AlYMg (101̄0) (P6₃/mmc) (thickness t = 8.7 Å) was studied in r2SCAN+SOC (remark: doubtful: it includes the strain energy of another functional's geometry), where its surface energy per unit area equals 1.5 J m-2. A neutral Mg vacancy (V_{Mg}) in BiPt₆Mg (P4/mmm) (calculated in a cell of 32 atoms) was studied in HSEsol, where its DOS near EF (about ±0.4 eV) equals 0.460 states/eV per atom. Within PET-MAD-S 1.6 (machine-learned potential), AgCuSb₂S₄ (Pmn2₁) is found to have a compression modulus of 38 GPa. A neutral Ru vacancy (V_{Ru}) in Al₄NiCo₂Ru (P4/mmm) (calculated in a cell of 32 atoms) was studied in OFR2, where its DOS near EF (about ±0.4 eV) equals 0.516 states/eV per atom. The (001) surface of NaHF2 (Pnnm) (5.2 Å film) was studied in DFT-HSE06, where its calculated direct band gap equals 8.349 eV. Within DFT-PBEsol, the (10-10) surface of Ti3Mo3Al2 (R32) (6.1 Å film) is found to have a DOS near EF (about ±0.2 eV) of 1.016 states/eV per atom. PdCo₄ (101̄1) (R3̄m) (thickness t = 6.6 Å) was studied in optPBE-vdW, where its work function φ equals 4.9 eV. Ru₅Hf₄Y (101) (P4/mmm) (thickness t = 12.7 Å) was studied in DFT-r2SCAN, where its work function φ equals 3.6 eV. Within LAK, GaAl4As4Sb (Cm) is found to have a V/N of 25 Å3/atom. Within r2SCAN+SOC, Sn on the W site (Sn_{W}) in W₄BaO₁₂ (Im3̄m) (substituted fraction x = 1/8) is found to have a DOS near EF (about ±0.4 eV) of 0.090 states/eV per atom. MoTe2 (P-6m2) was studied in GLLB-SC, where its hole effective mass (harmonic mean over directions) equals 2.032 m_e. A neutral Fe antisite on the Cu site (Fe_{Cu}) in Cu₂FeSc₈ (C2/m) (pure-element reservoirs, 33-atom supercell) was studied in DFT-HSE06 (remark: doubtful: it includes the strain energy of another functional's geometry), where its E_f equals 2.3 eV. A neutral Nb vacancy (V_{Nb}) (site 1 of 4) in Nb₄TaCN₄ (I4mm) (pure-element reservoirs, 50-atom supercell) was studied in DFT-r2SCAN, where its E_f equals 1.0 eV. Zn₈Ir₄Ca (I4/mmm) was studied in TPSS (remark: doubtful: it includes the strain energy of another functional's geometry), where its formation energy equals -0.3 eV per atom. Within DFT-HSE06, PtCa₂As₂ (110) (C2/m) (thickness t = 7.9 Å) is found to have a work function φ of 4.2 eV. CoZn₂MgF₈ (P1̄) was studied in DFT-r2SCAN, where its density ρ equals 4.453 g/cm3, its mean nearest-neighbour distance equals 1.996 Å, its lattice constant a equals 4.673 Å, its length of lattice vector b equals 5.619 Å, its c-axis length equals 5.623 Å and its mean interatomic distance between magnesium and its 6 nearest neighbouring atoms equals 1.989 Å. Within r2SCAN+D3(BJ)-ATM, a neutral Y interstitial (Yᵢ) in ZrY₂O₅ (C2/c) (pure-element reservoirs, 32-atom supercell) is found to have an E_f of 3.6 eV. A (11-20) film of PdNi (about 8 Å thick, with Fe for the outermost Pd) was studied in DFT-PBEsol, where its total magnetic moment per atom equals 1.0 μ_B/atom. Pb substituting for Sn (site 2 of 8) in Sn8Si7C (Cm) (1 in 24) was studied in DFT-PBEsol, where its substitution energy E_sub equals 0.7 eV. Within DFT (LDA), IrZr₂P (010) (P2₁/m) (thickness t = 3.8 Å) (remark: doubtful: it includes the strain energy of another functional's geometry) is found to have a surface energy per unit area of 2.3 J m-2. RuIrO4 (I41md) was studied in DFT (LDA), where its polycrystalline longitudinal sound velocity equals 6.784 km s⁻¹, its polycrystalline transverse sound velocity equals 3.120 km s⁻¹ and its Debye temperature from elastic constants equals 483.4 K. Cu3Si2 (R-3m) was studied in DFT-PBEsol, where its formation energy equals 0.0 eV per atom. Within MEAM (force field), NiMn₂Cr (P4/mmm) is found to have an elastic stiffness c11 of 153.2 GPa, an elastic stiffness c12 of 167.5 GPa, an elastic stiffness c13 of 142.9 GPa, an elastic stiffness c33 of 177.5 GPa and an elastic stiffness c44 of 88.28 GPa. S on the N site (S_{N}) in Cd₂OsC₆N₆ (P3̄1m) (substituted fraction x = 1/18) was studied in DFT-HSE06 (remark: doubtful: it includes the strain energy of another functional's geometry), where its substitution energy E_sub equals 2.5 eV.